diamond-cubic germanium (space group Fd-3m, no. 227), vacancy, defect charge -4, lattice constants taken from experiment by DFT (r2SCAN) => Bader charge of Ge (one atom 1.8 Å from the defect's centre) 0.12 e, Bader charge of Ge (mean over 3 atoms 2.0 Å from the defect's centre) 0.07 e, Bader charge of Ge (mean over 3 atoms 3.8 Å from the defect's centre) -0.03 e, Bader charge of Ge (mean over 9 atoms 3.9 Å from the defect's centre) -0.03 e
zinc-blende Si0.5Ge0.5 (space group F-43m, no. 216), Rh substituting for Si, ordered alloy, q = -1 by DFT (r2SCAN) (remark: metastable, as the same atoms form a lower defect) => Bader charge of Ge (one atom 2.3 Å from the defect's centre) -0.15 e, Bader charge of Ge (one atom 2.4 Å from the defect's centre, the lower in value of 2 sorts there) -0.24 e, Bader charge of Ge (mean over 2 atoms 2.4 Å from the defect's centre, the higher in value of 2 sorts there) 0.03 e, Bader charge of Si (mean over 4 atoms 3.7 Å from the defect's centre) 0.32 e, Bader charge of Si (mean over 2 atoms 3.9 Å from the defect's centre) 0.31 e, Bader charge of Si (mean over 2 atoms 4.0 Å from the defect's centre) 0.32 e
rutile germania (space group P42/mnm, no. 136), H–vacancy complex (H_i–V_Ge), charge state -3 by DFT (r2SCAN) => Bader charge of Ge (mean over 2 atoms 3.0 Å from the defect's centre) 2.58 e, Bader charge of O (mean over 2 atoms 3.0 Å from the defect's centre) -1.30 e, Bader charge of Ge (one atom 3.2 Å from the defect's centre) 2.56 e, Bader charge of O (mean over 2 atoms 3.2 Å from the defect's centre) -1.30 e, Bader charge of Ge (one atom 3.3 Å from the defect's centre) 2.56 e, Bader charge of Ge (one atom 3.7 Å from the defect's centre) 2.57 e